Simulation summary

Crystal & Symmetry & System & Method & Substitution energy [eV] \\
\hline
NbCo$_{2}$ & Fd$\bar{3}$m, #227 & point defect $\mathrm{Fe_{Nb}}$, 1 of 8 replaced & GGA-PBEsol & 0.74 \\